Calculated properties

| compound | space group | method | remark | energy of mixing ΔE_mix (reference states: ScAsTe and LaAsTe, both in space group Pnma) [meV atom⁻¹] |
|---|---|---|---|---|
| ScLaAs2Te2 | Pmn2_1 | WC | doubtful: it includes the strain energy of another functional's geometry | 19.34 |